Simulation summary

Compound & Space group & Case & Method & Remark & Surface energy σ [J/m^2] & expt. \\
\hline
hcp Cd & P63/mmc & (10-10) surface, 5.1 Å film & PBE+D3 & doubtful & 0.62 & Cd (phase not stated): mean surface energy = 0.67 J/m² (573 K) \\
Bi$_2$CaMg$_2$ & P-3m1, No. 164 & (11-20) slab, 7.1 Å thick film & PET-MAD-S 1.6 (machine-learned potential) & - & 0.65 & - \\